DFT results

Within HSE12+SOC, the intermetallic TiNi₂Ga (110) surface (P4/mmm, tetragonal) (slab thickness = 4.3 Å) (remark: doubtful: it includes the strain energy of another functional's geometry) is found to have a surface energy σ of 1.47 J m⁻². A neutral vacant phosphorus site (site 3 of 3) in In5 N2 P3 (Cm, monoclinic) (supercell size: 30 atoms, reference: pure elements) was studied in PBEsol+D3(BJ) (remark: doubtful: it includes the strain energy of another functional's geometry), where its defect formation enthalpy ΔH_f equals 2.03 eV.